compound; system; theory; remark; result
a free-standing (112) film of 8 cation layers cut from tetragonal (P42/nmc) HfO2; indexed on a 3.6 × 3.6 × 5.2 Å cell, with 2 H2O taken up on each face per 36 Å² cell; r²SCAN+rVV10; "not checked against measurements; it may have no barrier to the lower form; only metastable"; "layer-resolved ECoN averaged over both slab faces, cation layer 1 from the surface 6.6; layer-resolved ECoN averaged over both slab faces, cation layer 2 from the surface 6.2; layer-resolved ECoN averaged over both slab faces, cation layer 3 from the surface 7.1; layer-resolved ECoN averaged over both slab faces, cation layer 4 from the surface 6.6"
free-standing (100) slab of polar orthorhombic (Pca21) ZrO2 with 6 cation layers; polar axis: c, adsorbed HCl: 2 per face, cell area: 26 Å²; r²SCAN+rVV10; not checked against measurements; "layer-resolved ECoN averaged over both slab faces, cation layer 1 from the surface 6.4; layer-resolved ECoN averaged over both slab faces, cation layer 2 from the surface 6.6; layer-resolved ECoN averaged over both slab faces, cation layer 3 from the surface 6.7"
a free-standing (-111) film of 5 cation layers cut from monoclinic (P21/c) Hf0.5Zr0.5O2; Hf and Zr in alternate planes, at +3% biaxial strain, bare; r²SCAN+rVV10; not checked against measurements; "layer-resolved ECoN averaged over both slab faces, cation layer 1 from the surface 5.6; layer-resolved ECoN averaged over both slab faces, cation layer 2 from the surface 6.6; layer-resolved ECoN averaged over both slab faces, cation layer 3 from the surface 6.5"